Q: What does hybrid DFT (HSE06) give for LiNbIrAl (P-42m) (-1.6% biaxial strain in the (100) plane)?
A: The average volume per atom is 14.4 Å³ per atom.

Q: What does DFT (PBEsol) give for orthorhombic TaNi3AlGa (Pmmm)?
A: The average volume per atom is 12.4 Å³ per atom.

Q: What does PBE+U give for Ba2NiFe2O6 (Cmce)?
A: The average volume per atom is 15.4 Å³ per atom.

Task: estimate the PET-OMat-S (machine-learned potential) result for rhombohedral PtNi3S6 (R3).
Answer: average volume per atom 15.7 Å³ per atom

Q: What does hybrid DFT (HSE06) give for rhombohedral RbPbCl3 (R-3c)?
A: The average volume per atom is 34.9 Å³ per atom.

Q: What does rev-vdW-DF2 give for hexagonal NbW3Se6Te2 (P-6m2) (ε_[1-100] = -1.6%, uniaxial)?
A: The average volume per atom is 21.8 Å³ per atom.

Task: estimate the MACE-MPA-0 (machine-learned potential) result for tetragonal HfPd2In (P4/mmm) ((001) plane strained biaxially by +1.6%).
Answer: average volume per atom 18.7 Å³ per atom

Task: estimate the DFT (r2SCAN) result for monoclinic InGa4P2N2Sb (Cm).
Answer: average volume per atom 18.6 Å³ per atom